monoclinic intermetallic Pd₂HgAg [C2/m], +2% isotropic strain within the (010) plane
functional: GGA-PBEsol
density of states at the Fermi energy: 0.448 states/eV per atom
avg. Fermi velocity vF: 6.560 10⁵ m/s
E_strain: 9.564 meV/atom
half-trace of the in-plane stress tensor (compression negative): 4.408 GPa

orthorhombic intermetallic CuCoPtNi [Pmmm]
functional: r²SCAN
density of states at the Fermi energy: 0.596 states/eV per atom
avg. Fermi velocity vF: 4.849 10⁵ m/s
spin polarisation near the Fermi level: -55.30 %
largest local magnetic moment (spin contribution): 2.125 Bohr magnetons